Computed values

SnZnCuO4 [Imma, orthorhombic], temperature: 600 K by r²SCAN => κL ∥ a (within one 100 nm grain) 5.2 W/m·K, lattice thermal conductivity along the b axis within a single 100 nm grain 7.0 W/m·K, intragrain lattice thermal conductivity along c for a grain size of 100 nm 3.9 W/m·K
Bi2Te2S [P21/m, monoclinic] by r2SCAN+rVV10 => lattice vibrational free energy at 50 K 16 meV per atom, lattice vibrational free energy at 100 K 7 meV per atom, lattice vibrational free energy at 200 K -26 meV per atom, lattice vibrational free energy at 298 K -71 meV per atom, lattice vibrational free energy at 600 K -254 meV per atom, lattice vibrational free energy at 1000 K -556 meV per atom